First-principles data

isolated slab with 4 metal-atom layers built from bulk ferroelectric Pca21 Hf0.5Zr0.5O2 in the (100) orientation, polar axis c, Hf and Zr in alternate planes, in-plane lattice relaxed, with areas as cut, bare, faces named by its polarization as cut / r2SCAN+rVV10 (remark: not checked against measurements; the film left that phase as it relaxed, and what it became depends on the search) / average net cation charge from Bader analysis in cation layer 1, counted from the face with positive bound charge 2.61 e / average net cation charge from Bader analysis in cation layer 2, counted from the face with positive bound charge 2.65 e / average net cation charge from Bader analysis in cation layer 3, counted from the face with positive bound charge 2.65 e / average net cation charge from Bader analysis in cation layer 4, counted from the face with positive bound charge 2.61 e